Simulation summary

compound & space group & case & functional & remark & result \\
\hline
asymmetric 61.9° grain boundary (1 -5 5)/(-7 -1 1) (Σ17) in A15 Mo3Si & - & - & r²SCAN + Landauer transport & this method missed its lab check on pure metals' clean boundaries; may not be converged & specific resistance (resistance × area) 1.75 fΩ m²; average electron reflection coefficient, incident from the (1 $\bar{5}$ 5) grain 57.0 %; average electron reflection coefficient, incident from the ($\bar{7}$ $\bar{1}$ 1) grain 58.7 %; Landauer conductance per unit cross-sectional area 0.3309 ×10¹⁵ S/m² \\
gaseous Ru(PF3)4 & - & name: tetrakis(trifluorophosphine)ruthenium & G0W0@ωB97X-D3(BJ)//ωB97X-D3(BJ) & not checked against measurements & E$_{B}$ of occupied level 7 (numbered from the HOMO, degenerate levels grouped) 13.9 eV; E$_{B}$ of occupied level 8 (numbered from the HOMO, degenerate levels grouped) 14.8 eV; E$_{B}$ of occupied level 9 (numbered from the HOMO, degenerate levels grouped) 15.7 eV; E$_{B}$ of occupied level 10 (numbered from the HOMO, degenerate levels grouped) 16.2 eV; E$_{B}$ of occupied level 11 (numbered from the HOMO, degenerate levels grouped) 16.8 eV; E$_{B}$ of occupied level 12 (numbered from the HOMO, degenerate levels grouped) 17.3 eV \\
Ge–Ge bond cleavage by water in the Ge cluster model GeH$_{2}$(GeH$_{3}$)-GeH$_{3}$ in the aqueous phase & - & direct reaction in pure water with 6 more waters included explicitly, no intermediate adduct & LC-ωPBE-D3(BJ)/SMD//B3LYP-D4 & this method missed its lab check; rough, as its top isn't a saddle; ωB97M-V's barriers for Ge and SiGe are far above those from measured etch rates & Gibbs free energy barrier at 25 °C (largest rise from the reactants or any preceding minimum) 173.4 kJ/mol; per-bond log10 TST rate (rate in s⁻¹) in water alone at T = 25 °C -17.6 \\
alpha-Al$_{2}$O$_{3}$ & R$\bar{3}$c & complex formed by Y at the Al position and Ga at the Al position (Y$_\text{Al}$–Ga$_\text{Al}$), most stable geometry for each charge state & HSE06 & not checked against measurements & Ω$_{rel}$ for q = -2 with E$_{F}$ at the valence-band maximum 30.1 Å³; relaxation volume of the defect with charge -2, electron chemical potential at the CBM 13.7 Å³; strain derivative of the defect formation energy, dE_f/dε, for biaxial tension in the (001) plane, q = -2, E$_{F}$ at the VBM -1019 meV/%; rate of change of formation energy with axial tensile strain, stress applied along [100] only, charge -2, electron chemical potential at the valence band maximum -357 meV/% \\
amorphous InZnO_x (In/Zn = 1/5) & - & O atom (bonded to 4 Zn at 1.93 to 2.28 Å), quenched structure 4, no defects & r²SCAN with semicore states & such values missed their lab check; a learned potential made the glass & ¹⁷O quadrupole coupling constant (C_Q) 0.91 MHz \\
amorphous Ga-Zn oxide (Ga:Zn = 2:1) & - & O atom (bonded to 3 Ga; to 2 Ga and 1 Zn without the defect; 2.86 Å from the defect) at an O vacancy (charge 0; the missing O was bonded to 3 Ga; nearest metals Ga at 1.4 Å, Ga at 1.9 Å, Ga at 2.7 Å, Zn at 3.2 Å and Ga at 3.5 Å) & r2SCAN & such values missed their lab check; a learned potential made the glass & ¹⁷O quadrupole coupling constant (C_Q) 5.20 MHz; quadrupole asymmetry parameter η 0.14 \\
amorphous In-Ga-Zn oxide (In:Ga:Zn = 3:1:1) & - & O atom (bonded to 1 In and 2 Ga; 3.14 Å from the defect) at an O vacancy with one H 2.7 Å away (charge -1; as H on metal; the missing O was bonded to 2 In and 1 Ga; the metals nearest to the vacant site are In at 1.5 Å, Ga at 1.7 Å, In at 2.9 Å, Zn at 3.2 Å and In at 3.3 Å) & HSE06 on r²SCAN geometries & such values missed their lab check; a learned potential made the glass; metals trap two of the electrons, and in HSE06 such forms are almost never as stable as charge +1; includes a lasting rearrangement of the glass & ¹⁷O quadrupole coupling constant (C_Q) 5.04 MHz \\
surface step SiHOC(CF$_{3}$)(CHC(CF$_{3}$)(O))* → SiOC(CF$_{3}$)(CHC(CF$_{3}$)(O))* + H* on the Rh(100) surface & - & - & harmonic transition-state theory on RPBE//rev-vdW-DF2 & further bonds break past the saddle & log10 of the forward rate coefficient in s⁻¹ at 200 °C 8.9; log10 of the forward rate coefficient in s⁻¹ at 300 °C 9.7; log10 of the forward rate coefficient in s⁻¹ at 400 °C 10.2; log10 of the reverse reaction rate per site in s⁻¹ at unit coverages and 300 °C 4.4 \\